Relaxed structures from a DFT study of the reaction AsH2* + H* → AsH* + H2(g) (elimination from an adsorbed fragment; the group's H leaves with the other site's H) at two bonded surface atoms (Ge-AsH2 and Ge-H) on otherwise H-covered Ge(110)

They can include metastable forms and reference structures, such as a clean host or a free molecule. Learned potentials proposed many of the starting structures, and made any amorphous part.

A slab (AsGe60H25), relaxed in r2SCAN+rVV10 with the first 24 atoms held:
86
Lattice="12.0007 0 0 0 11.3144 0 0 0 27.5" pbc="T T F"
H 0 0.889 6
H 4 0.889 6
H 8.001 0.889 6
H 2 3.354 6
H 6 3.354 6
H 10.001 3.354 6
H 0 6.546 6
H 4 6.546 6
H 8.001 6.546 6
H 2 9.011 6
H 6 9.011 6
H 10.001 9.011 6
Ge 0 0 7.257
Ge 4 0 7.257
Ge 8.001 0 7.257
Ge 2 4.243 7.257
Ge 6 4.243 7.257
Ge 10.001 4.243 7.257
Ge 0 5.657 7.257
Ge 4 5.657 7.257
Ge 8.001 5.657 7.257
Ge 2 9.9 7.257
Ge 6 9.9 7.257
Ge 10.001 9.9 7.257
Ge 0 1.416 9.235
Ge 4 1.415 9.237
Ge 7.999 1.416 9.236
Ge 2.001 2.828 9.236
Ge 5.999 2.829 9.236
Ge 10 2.828 9.236
Ge 0.001 7.074 9.235
Ge 4 7.071 9.242
Ge 7.999 7.073 9.235
Ge 2.001 8.484 9.236
Ge 5.999 8.484 9.236
Ge 10 8.482 9.234
Ge 2.001 4.243 11.227
Ge 5.999 4.246 11.227
Ge 10.001 4.25 11.223
Ge 0.002 5.661 11.227
Ge 4 5.663 11.245
Ge 7.999 5.662 11.228
Ge 2 9.897 11.229
Ge 5.999 9.895 11.23
Ge 9.999 9.894 11.225
Ge 4.001 11.311 11.227
Ge 8.001 11.311 11.224
Ge 11.997 11.309 11.222
Ge 4 1.41 13.219
Ge 8.007 1.421 13.207
Ge 11.992 1.412 13.208
Ge 1.994 2.814 13.206
Ge 6.001 2.823 13.21
Ge 10.001 2.837 13.212
Ge 0.001 7.071 13.224
Ge 8 7.073 13.225
Ge 1.999 8.489 13.228
Ge 6.003 8.491 13.234
Ge 10.001 8.486 13.223
Ge 4.001 7.077 13.252
Ge 8.012 0.006 15.183
Ge 1.996 4.235 15.178
Ge 5.998 4.249 15.181
Ge 10 4.256 15.192
Ge 0.004 5.634 15.191
Ge 3.99 5.626 15.222
Ge 7.997 5.637 15.193
Ge 1.996 9.933 15.191
Ge 6.019 9.936 15.196
Ge 10.002 9.923 15.19
Ge 4.006 11.303 15.198
Ge 11.997 11.313 15.187
H 4.001 0.892 16.446
H 8.018 0.905 16.434
H 11.994 0.9 16.436
H 1.998 3.35 16.44
H 5.997 3.358 16.44
H 10.001 3.355 16.441
H 0.006 6.529 16.446
H 7.989 6.53 16.449
H 1.973 9.045 16.45
H 9.998 9.033 16.448
H 6.049 9.055 16.455
As 4.034 6.845 17.355
H 2.52 6.796 17.479
H 4.172 5.521 18.096

A slab (AsGe60H23), relaxed in r2SCAN+rVV10 with the first 24 atoms held:
84
Lattice="12.0007 0 0 0 11.3144 0 0 0 27.5" pbc="T T F"
H 0 0.889 6
H 4 0.889 6
H 8.001 0.889 6
H 2 3.354 6
H 6 3.354 6
H 10.001 3.354 6
H 0 6.546 6
H 4 6.546 6
H 8.001 6.546 6
H 2 9.011 6
H 6 9.011 6
H 10.001 9.011 6
Ge 0 0 7.257
Ge 4 0 7.257
Ge 8.001 0 7.257
Ge 2 4.243 7.257
Ge 6 4.243 7.257
Ge 10.001 4.243 7.257
Ge 0 5.657 7.257
Ge 4 5.657 7.257
Ge 8.001 5.657 7.257
Ge 2 9.9 7.257
Ge 6 9.9 7.257
Ge 10.001 9.9 7.257
Ge 0 1.415 9.235
Ge 4.001 1.415 9.236
Ge 8 1.416 9.235
Ge 2.001 2.826 9.234
Ge 6 2.829 9.237
Ge 10.001 2.829 9.237
Ge 0.001 7.074 9.235
Ge 4 7.074 9.239
Ge 8 7.073 9.235
Ge 2 8.485 9.238
Ge 6.001 8.485 9.237
Ge 9.999 8.484 9.236
Ge 4.001 0.001 11.229
Ge 7.999 0.003 11.227
Ge 2.001 4.247 11.225
Ge 6.001 4.244 11.228
Ge 10.001 4.25 11.225
Ge 0.002 5.662 11.23
Ge 4.001 5.659 11.237
Ge 8 5.663 11.229
Ge 2.001 9.898 11.231
Ge 5.998 9.898 11.229
Ge 10 9.899 11.226
Ge 11.999 11.313 11.225
Ge 3.999 1.416 13.221
Ge 8.004 1.427 13.211
Ge 11.996 1.418 13.211
Ge 1.997 2.826 13.227
Ge 5.998 2.832 13.219
Ge 10.002 2.839 13.216
Ge 0.002 7.073 13.225
Ge 3.998 7.073 13.238
Ge 8.001 7.077 13.222
Ge 2 8.487 13.234
Ge 6.003 8.491 13.233
Ge 10 8.491 13.225
Ge -0.001 0 15.188
Ge 8.011 0.008 15.183
Ge 1.997 4.222 15.222
Ge 5.999 4.266 15.19
Ge 9.998 4.262 15.193
Ge 0.011 5.628 15.204
Ge 8 5.648 15.192
Ge 1.999 9.931 15.196
Ge 6.017 9.936 15.194
Ge 10.003 9.928 15.192
Ge 4.006 11.305 15.197
Ge 3.981 5.639 15.252
H 4 0.898 16.442
H 8.013 0.904 16.436
H 11.999 0.907 16.434
H 6.016 3.368 16.442
H 9.986 3.361 16.441
H 7.999 6.546 16.444
H 11.993 6.54 16.446
H 9.995 9.037 16.449
H 1.989 9.037 16.453
H 6.048 9.054 16.454
As 4.056 6.979 17.265
H 2.563 6.76 17.492

A slab (AsGe60H23), relaxed in r2SCAN+rVV10 with the first 24 atoms held:
84
Lattice="12.0007 0 0 0 11.3144 0 0 0 27.5" pbc="T T F"
H 0 0.889 6
H 4 0.889 6
H 8.001 0.889 6
H 2 3.354 6
H 6 3.354 6
H 10.001 3.354 6
H 0 6.546 6
H 4 6.546 6
H 8.001 6.546 6
H 2 9.011 6
H 6 9.011 6
H 10.001 9.011 6
Ge 0 0 7.257
Ge 4 0 7.257
Ge 8.001 0 7.257
Ge 2 4.243 7.257
Ge 6 4.243 7.257
Ge 10.001 4.243 7.257
Ge 0 5.657 7.257
Ge 4 5.657 7.257
Ge 8.001 5.657 7.257
Ge 2 9.9 7.257
Ge 6 9.9 7.257
Ge 10.001 9.9 7.257
Ge 0.003 1.423 9.234
Ge 3.997 1.421 9.234
Ge 7.997 1.43 9.226
Ge 5.992 2.835 9.232
Ge 10.001 2.831 9.233
Ge 0.007 7.066 9.231
Ge 7.998 7.068 9.233
Ge 2.004 8.48 9.235
Ge 5.997 8.477 9.235
Ge 10.002 8.469 9.224
Ge 2.003 2.842 9.259
Ge 3.997 7.057 9.26
Ge 8.009 0.004 11.199
Ge 5.996 4.246 11.225
Ge 10.001 4.242 11.226
Ge 0.003 5.655 11.224
Ge 7.999 5.658 11.226
Ge 1.999 9.906 11.216
Ge 6.011 9.909 11.211
Ge 9.989 9.896 11.196
Ge 4.003 11.308 11.214
Ge 11.989 11.3 11.207
Ge 2.002 4.231 11.295
Ge 3.997 5.671 11.299
Ge 4.036 1.375 13.224
Ge 8.024 1.392 13.201
Ge 11.97 1.36 13.22
Ge 1.995 2.709 13.249
Ge 6.03 2.793 13.179
Ge 10.008 2.825 13.216
Ge 7.993 7.08 13.213
Ge 11.97 7.114 13.174
Ge 1.969 8.523 13.224
Ge 6.023 8.533 13.224
Ge 9.976 8.512 13.199
Ge 4.001 7.172 13.27
Ge 6.012 4.225 15.124
Ge 1.979 4.285 15.094
Ge 4.006 5.583 15.107
Ge 0.001 5.681 15.113
Ge 8.013 0 15.2
Ge 10.016 4.277 15.172
Ge 7.994 5.632 15.17
Ge 1.991 9.925 15.212
Ge 6.022 9.927 15.217
Ge 9.987 9.9 15.2
Ge 4.009 11.287 15.212
Ge 11.98 11.286 15.216
H 3.999 0.902 16.441
H 8.033 0.923 16.433
H 11.966 0.903 16.443
H 5.997 3.346 16.388
H 10.045 3.4 16.438
H 0.04 6.549 16.385
H 7.965 6.51 16.435
H 2.001 8.998 16.443
H 6.036 8.999 16.447
H 9.967 8.974 16.431
As 2.882 5.044 17.281
H 3.943 3.97 17.481

A slab (AsGe60H23), relaxed in r2SCAN+rVV10 with the first 24 atoms held:
84
Lattice="12.0007 0 0 0 11.3144 0 0 0 27.5" pbc="T T F"
H 0 0.889 6
H 4 0.889 6
H 8.001 0.889 6
H 2 3.354 6
H 6 3.354 6
H 10.001 3.354 6
H 0 6.546 6
H 4 6.546 6
H 8.001 6.546 6
H 2 9.011 6
H 6 9.011 6
H 10.001 9.011 6
Ge 0 0 7.257
Ge 4 0 7.257
Ge 8.001 0 7.257
Ge 2 4.243 7.257
Ge 6 4.243 7.257
Ge 10.001 4.243 7.257
Ge 0 5.657 7.257
Ge 4 5.657 7.257
Ge 8.001 5.657 7.257
Ge 2 9.9 7.257
Ge 6 9.9 7.257
Ge 10.001 9.9 7.257
Ge 0 1.416 9.235
Ge 4 1.414 9.237
Ge 7.999 1.417 9.235
Ge 2.001 2.825 9.234
Ge 5.999 2.829 9.237
Ge 10.001 2.829 9.237
Ge 0 7.073 9.236
Ge 4 7.074 9.239
Ge 8 7.074 9.235
Ge 2 8.485 9.238
Ge 6 8.486 9.237
Ge 10.001 8.484 9.236
Ge 0.002 0.003 11.228
Ge 3.999 0.002 11.231
Ge 8.002 -0.001 11.226
Ge 2 4.246 11.224
Ge 6 4.242 11.23
Ge 9.998 4.249 11.225
Ge 0.001 5.66 11.231
Ge 3.999 5.656 11.236
Ge 7.998 5.662 11.228
Ge 2.001 9.898 11.23
Ge 5.997 9.899 11.23
Ge 10.004 9.9 11.226
Ge 0.002 1.432 13.21
Ge 3.996 1.416 13.223
Ge 8.006 1.418 13.212
Ge 2.005 2.845 13.238
Ge 6.002 2.821 13.216
Ge 10.002 2.839 13.216
Ge -0.001 7.073 13.224
Ge 3.99 7.07 13.238
Ge 7.999 7.076 13.222
Ge 1.995 8.488 13.234
Ge 5.997 8.486 13.23
Ge 9.998 8.491 13.224
Ge 11.991 0.011 15.18
Ge 2.014 4.237 15.246
Ge 6.012 4.25 15.186
Ge 10.007 4.263 15.191
Ge 0.019 5.632 15.207
Ge 8.006 5.643 15.19
Ge 1.982 9.936 15.193
Ge 6.003 9.928 15.193
Ge 10.001 9.928 15.191
Ge 3.995 11.302 15.199
Ge 8.004 11.312 15.187
Ge 4.021 5.647 15.262
H 3.994 0.894 16.444
H 8.003 0.897 16.439
H 11.991 0.911 16.43
H 6.027 3.358 16.442
H 9.992 3.36 16.439
H 8.008 6.541 16.442
H 11.992 6.549 16.445
H 6.017 9.031 16.45
H 10.006 9.036 16.447
H 1.943 9.052 16.452
As 4.067 7.066 17.221
H 5.487 6.613 17.549
